First-principles data

Q: What does r²SCAN give for sodium incorporated on the chromium sublattice in cubic Laves phase NbCr$_{2}$ (1-in-16 replacement)?
A: The substitution energy is 4.26 eV.

Task: estimate the GGA-PBEsol result for Gd substituting for Ba in cubic perovskite BaNbO3 (Pm-3m) (1 in 8) (remark: doubtful).
Answer: substitution energy 1.23 eV

Task: estimate the GGA-PBEsol result for phosphorus incorporated on the carbon sublattice in MgTi$_{2}$C (R3m) (1-in-7 replacement).
Answer: substitution energy 0.36 eV

Q: What does r2SCAN+D3(BJ) give for chlorine incorporated on the oxygen sublattice (next to 2 Cu) in Ca$_{2}$CuO$_{3}$ (Immm) (1-in-15 replacement)?
A: The substitution energy is 3.16 eV.

Task: estimate the MS-B86bl result for Al substituting for Ge in Ru4Zn2GaGe (P4/mmm) (1 in 4) (remark: doubtful: it includes the strain energy of another functional's geometry).
Answer: substitution energy -0.36 eV

Task: estimate the HSE result for barium incorporated on the cesium sublattice in CsAgCl$_{3}$ (I4/mmm) (1-in-6 replacement) (remark: doubtful: a missing or small moment may come from starting with too little spin, or none).
Answer: substitution energy -3.03 eV

Task: estimate the GGA-PBEsol result for rhenium incorporated on the hafnium sublattice in scheelite HfGeO$_{4}$ (1-in-10 replacement) (remark: doubtful: two programs disagree under PBEsol).
Answer: substitution energy 9.19 eV

Task: estimate the HSE result for Ge substituting for Sb (next to 3 Pt) in Ba2PtCuSb2 (P-6m2) (1 in 8).
Answer: substitution energy 0.95 eV

Q: What does HSE give for zirconium incorporated on the titanium sublattice (site 2 of 3) in Ti$_{3}$WAl$_{2}$C$_{2}$ (P3m1) (1-in-12 replacement)?
A: The substitution energy is 0.48 eV.

Task: estimate the r²SCAN result for hafnium incorporated on the niobium sublattice in Sc$_{2}$NbSi$_{2}$ (P4/mbm) (1-in-6 replacement).
Answer: substitution energy -0.11 eV

Q: What does HSE give for nitrogen incorporated on the oxygen sublattice (site 1 of 3) in ScAg$_{3}$As$_{2}$O$_{8}$ (C2/m) (1-in-16 replacement)?
A: The substitution energy is 4.60 eV.

Task: estimate the r2SCAN+SOC result for indium incorporated on the gallium sublattice (site 4 of 5) in Ga$_{5}$Al$_{3}$N$_{5}$P$_{3}$ (P3m1) (1-in-15 replacement).
Answer: substitution energy 1.76 eV